First-principles data

crystal, space group, method, remark, mixing energy relative to LiAg₃I₄ and NaAg₃I₄ in the P-43m structure [meV/atom]
NaLiAg6I8, F-43m, PBE+D3, doubtful: it includes the strain energy of another functional's geometry, 3.815